Simulation summary

Compound	Symmetry	Case	Theory	Result
rhombohedral Al₄CoRh₂Ir(101̄0) slab	R3̄m, No. 166	thickness t = 4.8 Å	HSE06 hybrid DFT	work function φ 4.56 eV
scheelite-type VYO₄	I4₁/a, No. 88	substitutional bismuth impurity at the yttrium site, 1-in-4 replacement	DFT (PBEsol)	substitution energy E_sub 6.40 eV